{"compound": "FeCo2Ga", "space_group": "Fm-3m", "system": "Ge substituting for Fe, 1 in 8", "method": "PET-OMat-S (machine-learned potential)", "substitution energy [eV]": 0.14}
{"compound": "Sc2Rh5AlB2", "space_group": "P4/mbm", "system": "C-for-B substitution (C(B)), on 1 of 8 sublattice sites", "method": "r²SCAN", "substitution energy [eV]": 2.01}
{"compound": "In3NSb2", "space_group": "I-4m2", "system": "Sn-for-In substitution (Sn(In)) (next to 4 Sb), on 1 of 15 sublattice sites", "method": "r2SCAN+SOC", "remark": "doubtful: it includes the strain energy of another functional's geometry", "substitution energy [eV]": 0.39}
{"compound": "HfSnTe4", "space_group": "Cmc2_1", "system": "Sb-for-Te substitution (Sb(Te)) (site 4 of 4), on 1 of 24 sublattice sites", "method": "rVV10", "substitution energy [eV]": 0.67}
{"compound": "FeGa3", "space_group": "P42/mnm", "system": "Li substituting for Fe, 1 in 8", "method": "GGA-PBEsol", "remark": "doubtful", "substitution energy [eV]": 1.62}
{"compound": "In6As5Sb", "space_group": "P-1", "system": "Se-for-As substitution (Se(As)) (site 2 of 3), on 1 of 10 sublattice sites", "method": "PET-MAD-S 1.6 (machine-learned potential)", "substitution energy [eV]": -1.03}
{"compound": "MgCu2SnTe4", "space_group": "P-42m", "system": "Sb substituting for Te, 1 in 16", "method": "PET-OMAD-S (machine-learned potential)", "substitution energy [eV]": 0.92}
{"compound": "TaNb2Mo3", "space_group": "Cmm2", "system": "Zr-for-Ta substitution (Zr(Ta)), on 1 of 4 sublattice sites", "method": "HSE", "remark": "doubtful: it includes the strain energy of another functional's geometry", "substitution energy [eV]": 0.86}
{"compound": "indium monoarsenide (InAs)", "system": "S-for-As substitution (S(As)), on 1 of 16 sublattice sites", "method": "r²SCAN", "remark": "doubtful", "substitution energy [eV]": -0.19}
{"compound": "CrHfCN", "space_group": "Cm", "system": "Mn substituting for Cr, 1 in 8", "method": "N12", "remark": "doubtful: it includes the strain energy of another functional's geometry", "substitution energy [eV]": 0.56}
{"compound": "Cd3In2GeO8", "space_group": "P1", "system": "Sb-for-Cd substitution (Sb(Cd)) (site 1 of 3), on 1 of 6 sublattice sites", "method": "HSE", "remark": "doubtful: it includes the strain energy of another functional's geometry", "substitution energy [eV]": 0.96}
{"compound": "PtCu3", "space_group": "Pm-3m", "system": "Cd-for-Cu substitution (Cd(Cu)), on 1 of 24 sublattice sites", "method": "r²SCAN", "substitution energy [eV]": -0.03}
{"compound": "rutile germanium oxide", "space_group": "P4_2/mnm", "system": "Mo-for-Ge substitution (Mo(Ge)), on 1 of 16 sublattice sites", "method": "HSE", "remark": "doubtful: it includes the strain energy of another functional's geometry", "substitution energy [eV]": 0.09}
{"compound": "La2Pt3HfGe4", "space_group": "C222", "system": "As-for-Ge substitution (As(Ge)) (site 1 of 3), on 1 of 12 sublattice sites", "method": "PET-OMat-S (machine-learned potential)", "substitution energy [eV]": 0.11}
{"compound": "Sc2AuAg3", "space_group": "P4mm", "system": "Zr substituting for Sc (next to 9 Ag and 1 Au), 1 in 8", "method": "r2SCAN+SOC", "remark": "doubtful: it includes the strain energy of another functional's geometry", "substitution energy [eV]": 0.72}
{"compound": "Hf6PtGe2", "space_group": "P31m", "system": "Ag substituting for Pt, 1 in 6", "method": "LDA", "remark": "doubtful: it includes the strain energy of another functional's geometry", "substitution energy [eV]": 2.62}